optB88-vdW predicts that Cs$_{4}$Au$_{2}$PBi [Amm2] has an effective mass of electrons of 0.27 mₑ. mTASK predicts that NaBeP [P$\bar{6}$m2] (remark: doubtful) has an effective mass of electrons of 0.74 mₑ. GGA-PBEsol gives BaTl$_{2}$S$_{4}$ [Cccm] an effective mass of electrons of 0.46 mₑ. mTASK gives RbAuS$_{2}$ [P4/mbm] an effective mass of electrons of 0.80 mₑ.